Within r2SCAN, the (100) surface of ZrNi2In5 (I4/mmm) (4.3 Å film) is found to have an electronic density of states near the Fermi level (within about 0.2 eV) of 0.819 states/eV per atom.
The (010) surface of CrMoAs2 (Pmc21) (12.5 Å film) was studied in SevenNet-0 (machine-learned potential), where its surface energy γ equals 1.89 J/m2.
YPd5Sn (P4/mmm) was studied in PBEsol, where its formation enthalpy equals -0.70 eV per atom.
Ag substituting for Ti (6-fold site) in Ti2Ni (Fd-3m) (1 in 16) was studied in optB88-vdW (remark: doubtful: it includes the strain energy of another functional's geometry), where its energy of substitution equals 1.14 eV.